Calculated properties

formula	space group	method	remark	calculated energy gap [eV]
CdRhO$_{3}$	R-3, No. 148	DFT (r2SCAN)	-	0.0
NbS4	C2	HSEsol	-	1.6
NaTlS$_{2}$	P6$_{3}$/mmc, No. 194	DD-r2SCANH with spin-orbit coupling	-	1.7
LaBeBO4	P63	hybrid DFT (HSE06)	-	6.0
PdPtBr$_{4}$	P4$_{1}$, No. 76	HSE06+D3	-	2.0
IrAlSi	P2$_{1}$/m, No. 11	DFT (r2SCAN)	-	0.0
Cs$_{4}$Sn$_{2}$S$_{5}$	Cm, No. 8	hybrid DFT (HSE06)	-	3.1
CaYRh4Ge4	P4/mmm	DFT (r2SCAN)	-	0.0
Cs$_{3}$Fe$_{2}$Cl$_{9}$	R3m, No. 160	r2SCAN+rVV10	-	1.7
Sr2Pt13Au4	R-3m	DFT (r2SCAN)	-	0.0
WSBr$_{4}$	I4, No. 79	GW (G0W0@r2SCAN)	-	2.7
TiFeAs	Pnma, No. 62	hybrid DFT (HSE06)	-	0.0
FeTiO$_{3}$	C2/c, No. 15	r2SCAN+U	-	1.9
Ba3Tb2O5Cl2	I4/mmm	hybrid DFT (HSE06)	4f levels left out	5.0
NaYSiS$_{4}$	Ama2, No. 40	HSEsol	-	3.6
Mo5SiP2	I4/mcm	DFT (PBE)	-	0.0